{"formula": "Sn_4 adsorbed on F-covered α-cristobalite SiO₂(101) (4.9 F/nm²)", "case": "most favorable adsorption geometry found, cluster unreacted with the surface", "xc": "DFT-PBEsol", "remark": "the same calculation in r2SCAN+rVV10 missed its lab check; the program warned about an electronic state", "average energy per atom needed to remove all atoms of the cluster from the surface to vacuum as free atoms [eV]": 2.53}
{"formula": "Si0.5Ge0.5(100), with OH on each dimer's Si and H on its Ge, on alternate sides of the row", "case": "reaction O-H* + SiMe3(NMe2) → O-SiMe3* + HNMe2 (SiMe3(NMe2) = (dimethylamino)trimethylsilane), 1.22 nm² of surface per supercell", "xc": "ωB97M-V//r²SCAN+rVV10", "remark": "not checked against measurements; one random arrangement of the alloy", "E(adsorbed products) − E(separated reactants) [eV]": -1.38, "ΔE_rxn (separated reactants → separated products) [eV]": -1.04, "desorption energy E_des of the gas-phase product [eV]": 0.34}
{"formula": "decomposition of chemisorbed or physisorbed CHCCHCC to surface-bound CCCHCC and H on Al/Rh-terminated RhAl(110)", "xc": "harmonic transition-state theory on r²SCAN+rVV10//rev-vdW-DF2", "remark": "the same calculation in rev-vdW-DF2 missed its lab check on barriers", "base-10 logarithm of the forward reaction rate constant in s⁻¹ at 200 °C": 3.0, "base-10 logarithm of the forward reaction rate constant in s⁻¹ at 300 °C": 4.8, "base-10 logarithm of the forward reaction rate constant in s⁻¹ at 400 °C": 6.1, "log10 of the reverse rate constant in s⁻¹ at 300 °C, per site at unit coverages": 6.0}
{"formula": "F interstitial in a stack of monoclinic ZrO₂(010) between two TiN(001) electrodes with 5.5 more O per nm²", "case": "d = 2.1 Å from the electrode's outermost plane, interface 1, 9.2×10¹³ cm^-2", "xc": "DFT-r2SCAN", "remark": "one site in one model; includes a wider rearrangement of the stack; only its sign was checked against measurements", "change in n-type Schottky barrier height, ΔSBH_n (positive with rising EWF) [eV]": 0.03}
{"formula": "bare Cu(111) slab", "case": "C atom (bonded to H, N and 2 C; one of 2 alike) of intact adsorbed SiH3(NiPr2), at a coverage of 1.14/nm²", "xc": "r²SCAN ΔSCF on r²SCAN+rVV10 geometries", "remark": "not checked against measurements; at best metastable, as a reacted form is lower; the hole is probably overscreened in this small cell", "core-level C 1s binding-energy shift (relative to C bonded to H, N and 2 C in gaseous SiH3(NiPr2), after adding the adsorbate-free surface's work function) [eV]": -0.86, "final-state (screening) part of the C 1s shift (relative to C bonded to H, N and 2 C in gaseous SiH3(NiPr2), after adding the adsorbate-free surface's work function) [eV]": -1.92}
{"formula": "amorphous InGaZnO₄ generated with a cooling rate of 270 K/ps", "case": "O atom (of those within 4 Å) whose 1s level changes most at interstitial H (charge -1)", "xc": "r²SCAN ΔSCF", "remark": "not checked against measurements; a learned potential made the glass; without the cell's charged background, about 0.2 eV higher per unit of positive charge; some sites aren't minima in HSE06; some sites include a lasting rearrangement of the glass; most sites probably have a lower form", "O 1s BE shift vs. the defect-free film's O mean (average of the 4 sites with 1 In, 1 Ga, and 1 Zn nearest neighbors) [eV]": -0.17, "O 1s BE shift vs. the defect-free film's O mean (average of the 4 sites with 1 In, 1 Ga, and 2 Zn nearest neighbors) [eV]": -0.32}
{"formula": "the reaction CH3N* → CH2N* + H* on Al/Co-terminated CoAl(110)", "xc": "rev-vdW-DF2", "remark": "this method missed its lab check", "activation energy from the adsorbed reactant [eV]": 0.37}
{"formula": "stepped (0001) surface of 4H-SiC (bilayer step height), all other surface sites capped by H", "case": "reaction SiH3* → SiH2* + H* (decomposition of an adsorbed fragment; the group's H moves to a surface C atom that is two bonds from its site) at two neighbouring atoms of a step's edge (C-SiH3 and bare C), slab model with a 2.62 nm² lateral cell", "xc": "ωB97M-V//r²SCAN+rVV10", "remark": "not checked against measurements", "reaction energy (negative = exothermic) [eV]": -0.74}
{"formula": "the reaction SiH2N(C(CH3)(NCH(CH3)2))(CH(CH3)2)* → iPr-amd* + SiH2* on Co(0001)", "case": "iPr-amd: N,N'-diisopropylacetamidinate", "xc": "rev-vdW-DF2", "remark": "the barrier may be far too high, as the path may not begin at the reactant's lowest pose; further bonds break past the saddle", "breaking N-Si bond distance at the TS [angstrom]": 2.43, "TS imaginary mode frequency with a frozen slab (absolute value) [cm^-1]": 112, "transition-state net Bader charge of the adsorbate [e]": -0.46, "ΔE_ZPE‡ for the forward reaction [eV]": -0.05}
{"formula": "Cu2O(100) with 5.6 bridging OH per nm² (a model of copper's native oxide), carrying the product of Mo(CO)6 → Mo(CO)5* + CO", "case": "reaction Mo(CO)5* + H2 → Mo(CO)5(H2) (which leaves the surface), A = 1.43 nm², P = 10 Pa", "xc": "transition-state theory on optB88-vdW//r²SCAN+rVV10", "remark": "not checked against measurements; a structure isn't fully relaxed; an upper limit; the final products' energy is unknown", "log10 of the net rate per site in s⁻¹ at 150 °C, ignoring competing reactions": -4.8, "log10 of the net rate per site in s⁻¹ at 250 °C, ignoring competing reactions": -3.2, "log10 of the net rate per site in s⁻¹ at 350 °C, ignoring competing reactions": -2.0, "log10 of the net rate per site in s⁻¹ at 450 °C, ignoring competing reactions": -1.2}
{"formula": "gas-phase dissociative electron attachment e⁻ + SiMe3(Me-amd) → SiMe3⁻ + Me-amd", "case": "Me-amd: N,N'-dimethylacetamidinato", "xc": "ωB97M-V//ωB97X-D3(BJ)", "remark": "not checked against measurements", "thermochemical onset at 0 K [eV]": 3.27}
{"formula": "gaseous W(N2)", "case": "name: (dinitrogen)tungsten", "xc": "ωB97M-V//ωB97X-D3(BJ)", "remark": "not checked against measurements; includes a large, rough spin-orbit shift; a ground state's spin is unsure", "vertical IE [eV]": 7.13, "adiabatic IP [eV]": 7.10, "vertical EA [eV]": 0.45}
{"formula": "the aqueous cleavage of the Si-Cl bond of Si(OSiH3)(OH)2-Cl (a cluster model of SiO2 with leftover Cl) by acid hydrolysis with H3O⁺", "case": "3 further explicit waters, etchant at 1 mol/L, associative path", "xc": "PBE0-D3(BJ)/SMD//B3LYP-D4", "remark": "this method missed its lab check; probably too high, as the hydronium must stay beside the bond", "G(reactant complex) − G(separated reactants) at 25 °C [kJ mol⁻¹]": 26.1, "G(TS1) − G(separated reactants) for Si–O formation at 25 °C [kJ mol⁻¹]": 61.8, "Gibbs free energy of the intermediate (adduct) relative to the separated reactants at 25 °C [kJ mol⁻¹]": 60.3, "ΔG(separated reactants → TS2) for Si–Cl bond cleavage with transfer of hydrogen at 25 °C [kJ mol⁻¹]": 58.7, "ΔG(separated reactants → product complex) at 25 °C [kJ mol⁻¹]": 24.9}
{"formula": "ZrO₂:Ti (Pca2₁, Ti on 6.25% of cation sites)", "case": "(111)-oriented film, ε = -1% (biaxial), one Zr₃₀Ti₂O₆₄ special quasirandom structure, monodomain, x1 along the long cell axis, x3 along P referenced to fluorite", "xc": "DFT (LDA)", "remark": "not checked against measurements", "d33,f (clamped film, out-of-plane) [pm/V]": -1.88}
{"formula": "α-Al2O3", "sg": "R-3c", "case": "In on Al's site, charge +1, spin 1/2, about C1 symmetry, nucleus: Al with 6 O at 1.85 to 1.97 Å, 3.33 Å from the atom with the most spin", "xc": "PBEsol on HSE06 geometries", "remark": "the isotropic part lacks core polarization", "isotropic ²⁷Al HFCC [MHz]": -7.06, "b(²⁷Al) = (A_∥ − A_iso)/2 [MHz]": 0.66}
{"formula": "the first intermediate in the aqueous cleavage of the Hf-O bond of Hf(OH)3-OTi(OH)3 (a cluster model of doped or mixed HfO2) by HF with H3O⁺", "case": "3 further explicit waters, etchant at 1 mol/L, its parts already together, a path on which the metal first binds the new group; at this point: with the bond whole and a new group other than water on the metal", "xc": "ωB97M-V/SMD//B3LYP-D4", "Wiberg bond index of the Hf–O bond to the leaving group": 0.73, "IAO net charge q(Hf) of the central atom [e]": 1.77, "IAO charge on the leaving O [e]": -0.74, "Wiberg bond index of the newly formed Hf–F bond": 0.70}
{"formula": "Ru(acac)2(CO)2 adsorbed on Ru(10-15)", "case": "acac: acetylacetonate", "xc": "optB88-vdW//rev-vdW-DF2", "remark": "the same calculation in rev-vdW-DF2 missed its lab check; some starts fell apart, so it may be short-lived", "adsorption energy E_ads (negative = bound) [eV]": -3.34, "E_form using solid Ru and CH₄, H₂O and H₂ gases as references [eV]": 10.44}
{"formula": "free-standing α-PbO₂-type (Pbcn) GeO₂(100) slab with 4 cation layers", "case": "indices in the a, b, c = 4.3, 5.3, 4.8 Å setting, adsorbate-free", "xc": "r²SCAN+rVV10", "remark": "not checked against measurements", "average Bader charge per cation in cation layer 1 from each surface, both sides averaged [e]": 2.46, "average Bader charge per cation in cation layer 2 from each surface, both sides averaged [e]": 2.58}
{"formula": "amorphous In₂O₃", "case": "In atom (with a share of the trapped electrons; neighbours O at 2.19, 2.21, 2.32, 2.36 and 2.38 Å; nearest metal In at 2.89 Å; 3.18 Å from the defect) at interstitial H (charge -1; as a hydroxyl; nearest metals In at 2.7 Å, In at 2.7 Å, In at 2.8 Å, In at 3.0 Å and In at 3.1 Å)", "xc": "DFT-r2SCAN", "remark": "such values missed their lab check, which had only other elements; a learned potential made the glass; it may ionize in a larger cell; metals trap two of the electrons, and in HSE06 such forms are almost never as stable as charge +1", "C_Q (e²qQ/h) of ¹¹⁵In [MHz]": -245, "EFG asymmetry parameter η": 0.57}
{"formula": "polar orthorhombic (Pca21) ZrO2 with Ce on 6.25% of the cation sites", "case": "(111) film at -2% biaxial strain, one quasi-random Zr30Ce2O64 cell", "xc": "DFT (LDA)", "remark": "not checked against measurements", "average low-frequency dielectric constant at constant strain": 25.3, "clamped out-of-plane dielectric constant of the film (static)": 26.2, "tr(ε_∞)/3": 5.66, "κ along the long axis a (static, fixed strain)": 21.3, "static dielectric tensor component ε_22 at constant strain": 26.4, "ε_33^S (static, polar axis c)": 28.3}
{"formula": "isolated neutral Al–Br diatomic system", "case": "spin-polarized (unrestricted), lowest state found", "xc": "scalar-relativistic r²SCAN", "expectation value of the S² operator with the atoms 0.2 Å apart": 2.00, "expectation value of the S² operator with the atoms 0.25 Å apart": 2.00, "expectation value of the S² operator with the atoms 0.3 Å apart": 6.00, "expectation value of the S² operator with the atoms 0.35 Å apart": 2.08, "expectation value of the S² operator with the atoms 0.4 Å apart": 2.02, "expectation value of the S² operator with the atoms 0.45 Å apart": 1.00}
{"formula": "aqueous-phase conversion of [MoO(OH)₄]⁻ to [MoO(OH)₅]²⁻ that consumes H₂O and liberates H⁺", "xc": "ωB97M-V/SMD//B3LYP-D4 with 12 explicit outer waters", "remark": "this method missed its lab check; the method's mean absolute error on like measurements is 1.6 log units", "−log K_a at 25 °C": 13.8, "Δ_rG° at 25 °C [kJ mol⁻¹]": 78.7}
{"formula": "wurtzite GaN co-doped with Li (4.17% of cation sites) and Hf (8.33% of cation sites)", "case": "zero external stress, random alloy modelled by one Ga₄₂Hf₄Li₂N₄₈ SQS", "xc": "r²SCAN+rVV10", "remark": "not checked against measurements", "thickness-extensional coupling factor squared, k_t² [%]": 3.0}
{"formula": "an adlayer of SiF on Si/Ti-terminated C54-TiSi2(131) (axes a < b < c)", "case": "1.11 nm² cell", "xc": "rev-vdW-DF2", "WF at 9.0 per nm² [eV]": 6.50, "Δq_Bader per adsorbate (mean, negative for electron gain) at 9.0 nm⁻² [e]": -0.15, "WF at 10.9 per nm² [eV]": 6.62, "Δq_Bader per adsorbate (mean, negative for electron gain) at 10.9 nm⁻² [e]": -0.13, "WF at 12.7 per nm² [eV]": 6.58, "Δq_Bader per adsorbate (mean, negative for electron gain) at 12.7 nm⁻² [e]": -0.11}